{"compound": "TaNbVMo", "space_group": "#44", "method": "r2SCAN", "number of electrons in occupied 4d states per Mo atom": 5.4, "EF-referenced center of mass of the occupied Mo 4d partial DOS [eV]": -2.06}
{"compound": "GaVO2", "space_group": "#12", "method": "r²SCAN+U", "number of electrons in occupied 4s states per Ga atom": 0.9, "EF-referenced center of mass of the occupied Ga 4s partial DOS [eV]": -6.36, "number of electrons in occupied 4p states per Ga atom": 1.5, "EF-referenced center of mass of the occupied Ga 4p partial DOS [eV]": -3.98, "number of electrons in occupied 3d states per V atom": 3.1, "EF-referenced center of mass of the occupied V 3d partial DOS [eV]": -3.01}